formula & space group & method & remark & result \\
\hline
tetragonal Hf$_5$Ag & P4/mmm & DFT-r2SCAN & - & calculated density 12.93 g/cc; mean nearest-neighbor separation 3.062 Å; unit cell dimension a 3.164 Å; cell parameter along the c axis 12.84 Å; ⟨d$_{NN}$⟩ (Ag site, 12-fold coordination) 3.059 Å \\
hexagonal Hf$_6$NiGa$_2$ & P$\bar{6}$2m & optB86b-vdW & doubtful: it includes the strain energy of another functional's geometry & ΔH$_f$ -0.40 eV per atom \\